Crystal & Symmetry & System & Functional & Remark & Result & experiment \\
\hline
Ba2PtAu2 & Cmcm & - & DFT (PBEsol) & - & total magnetic moment per atom 0.00 Bohr magnetons per atom & - \\
bismuth molybdenum oxide Bi₂MoO₆ & Pca2₁ & - & r2SCAN meta-GGA & - & D_calc 8.07 g/cm3; formation energy with respect to competing phases -18 meV atom⁻¹; cohesive energy Ec 4.77 eV/atom & density = 8.26 g/cm³ (γ, observed density) \\
IrS2 & Pnma & - & r2SCAN+rVV10 & - & V/N 18.2 Å³ per atom & - \\
cryolite-type Na₃ScF₆(010) surface & - & - & r2SCAN+rVV10 & perhaps lowered by a distortion & surface energy σ 0.56 J/m² & - \\
actinium tungsten molybdenum nitride AcW₄Mo₂N₉ & Cmcm & - & r2SCAN meta-GGA & - & D_calc 10.70 g/cm3; formation energy with respect to competing phases -34 meV atom⁻¹; cohesive energy Ec 6.40 eV/atom; Fermi-level density of states 0.12 per eV per atom & - \\
zirconium gallium silicide Zr₄GaSi₃ & Cm & - & r2SCAN meta-GGA & - & mean formation energy of a set of vacancies 2.66 eV & - \\
ordered CuSiAsSe₀.₅S₀.₅ & Pm & H at an interstitial site (Hᵢ) & r2SCAN, against HSE06's band edges & - & depth of the donor charge transition level from the CBM 0.76 eV; EA − EV 0.31 eV; depth ΔE of the deepest defect level from the closer of Ec and Ev 0.31 eV; formation energy of interstitial H⁺ with the Fermi level at the valence band maximum (H₂ gas reference) 1.50 eV & - \\
manganese indium carbide Mn₆In₂C₃ & P4₂/m & - & r2SCAN meta-GGA & - & surface energy weighted by Wulff facet area fractions 1.22 J/m²; area fraction of the dominant facet family in the Wulff shape 44 %; degree of flatness of the equilibrium particle shape 1; equilibrium crystal shape (ECS) elongation 1.31; Wadell sphericity of the Wulff polyhedron 0.91; 5 nm particle formation energy 0.100 eV/atom & - \\
Ti2PSe2 & P63mc & (0001) surface & r2SCAN meta-GGA & - & surface energy σ 0.06 J/m² & - \\
K₂CuNbO₃Te & P4/nmm & - & r2SCAN meta-GGA & - & V/N 17.8 Å³ per atom & - \\
lanthanum ruthenium gallium nitride LaRuGaN & P4/nmm & - & DFT (PBEsol) & - & total magnetic moment per atom 0.00 Bohr magnetons per atom & - \\
La₃Si₆N₁₁ & P4bm & - & r2SCAN meta-GGA & - & ΔEf -1.53 eV/atom & - \\